First-principles data

We ran r²SCAN+D3(BJ) on Sn4S5Se3 (space group Pm) (remark: without LO-TO splitting) and found that its top optical phonon is 338 cm⁻¹.
When Ta4CP2N (space group P-3m1) is calculated with r²SCAN+SOC, the density of states within about 0.2 eV of the Fermi level is 0.421 states/eV per atom.
When Sr4As2ClBr (space group P2/m) is calculated with r2SCAN meta-GGA (remark: doubtful), the mean electron mass is 0.44 electron masses.
When PdCuGa2 (space group P4/mmm) is calculated with r2SCAN meta-GGA, the energy of formation is -0.28 eV per atom.
We ran EAM (force field) on Ti2TaMo3 (space group Cmmm) (+1% uniaxial strain along [100]) and found that its energy relative to the unstrained cell is 1.212 meV/atom and its uniaxial stress, positive in tension is 2.370 GPa.
We ran HISS on K2MgGeTe4 (space group I-42m) and found that its computed smallest direct gap is 1.853 eV.
We ran r2SCAN meta-GGA on ScMn2Si2 (space group I4/mmm) (on the lattice of DyMn2Si2) and found that its density of states within about 0.2 eV of the Fermi level is 0.621 states/eV per atom, its spin polarisation near the Fermi level is -16.06 % and its largest spin moment on one atom is 2.551 μB.
We ran SCAN+rVV10 on TiSnPtSe6 (space group P3m1) (+2.4% biaxial strain in the (0001) plane) and found that its density of states within about 0.2 eV of the Fermi level is 0.197 states/eV per atom, its energy relative to the unstrained cell is 11.94 meV/atom and its mean in-plane stress, positive in tension is 3.237 GPa.